[r2SCAN+U] YCrO3 (R-3c): n-type DOS effective mass = 6.4 m_0, effective conduction band density of states (300 K) = 4.1e+20 cm⁻³, splitting between the lowest CB and the next like-spin CB = 0.00 eV, hole eff. mass = 3.5 m_0, valence-band density-of-states effective mass = 8.0 m_0, effective density of states in the valence band at 300 K = 5.6e+20 cm⁻³
[r2SCAN+U] FeRhF6 (No. 163): n-type DOS effective mass = 8.8 m_0, effective conduction band density of states (300 K) = 6.6e+20 cm⁻³, splitting between the lowest CB and the next like-spin CB = 0.00 eV, opposite-spin CB edge relative to the overall CB minimum = 0.75 eV, hole eff. mass = 7.8 m_0, valence-band density-of-states effective mass = 11 m_0
[r2SCAN+rVV10] Cu2CdI3Br (Cm): n-type DOS effective mass = 0.25 m_0, effective conduction band density of states (300 K) = 3.1e+18 cm⁻³, energy separation between the two lowest conduction bands = 1.53 eV, hole eff. mass = 1.5 m_0, valence-band density-of-states effective mass = 2.3 m_0, effective density of states in the valence band at 300 K = 9e+19 cm⁻³
[r2SCAN+U] Cr2F7 (No. 74): n-type DOS effective mass = 32 m_0, effective conduction band density of states (300 K) = 4.5e+21 cm⁻³, splitting between the lowest CB and the next like-spin CB = 0.00 eV, valence-band density-of-states effective mass = 26 m_0, effective density of states in the valence band at 300 K = 3.3e+21 cm⁻³, energy separation to the next valence band of the same spin = 0.04 eV
[r2SCAN+rVV10] K3Pm3ThSe8 (No. 166): n-type DOS effective mass = 0.66 m_0, effective conduction band density of states (300 K) = 1.3e+19 cm⁻³, energy separation between the two lowest conduction bands = 0.12 eV, hole eff. mass = 1.0 m_0, valence-band density-of-states effective mass = 2.1 m_0, effective density of states in the valence band at 300 K = 7.4e+19 cm⁻³
[r2SCAN+rVV10] LiPuSbS4 (No. 74): n-type DOS effective mass = 9.8 m_0, effective conduction band density of states (300 K) = 7.7e+20 cm⁻³, splitting between the lowest CB and the next like-spin CB = 0.00 eV, hole eff. mass = 0.66 m_0, valence-band density-of-states effective mass = 0.72 m_0, effective density of states in the valence band at 300 K = 1.5e+19 cm⁻³
[r2SCAN] Ag2TeSeS2 (No. 9): n-type DOS effective mass = 0.78 m_0, effective conduction band density of states (300 K) = 1.7e+19 cm⁻³, energy separation between the two lowest conduction bands = 0.21 eV, hole eff. mass = 1.3 m_0, valence-band density-of-states effective mass = 1.6 m_0, effective density of states in the valence band at 300 K = 4.9e+19 cm⁻³
[r2SCAN] SrSnO3 (No. 12): n-type DOS effective mass = 0.35 m_0, effective conduction band density of states (300 K) = 5.2e+18 cm⁻³, energy separation between the two lowest conduction bands = 2.68 eV, hole eff. mass = 2.5 m_0, valence-band density-of-states effective mass = 4.8 m_0, effective density of states in the valence band at 300 K = 2.6e+20 cm⁻³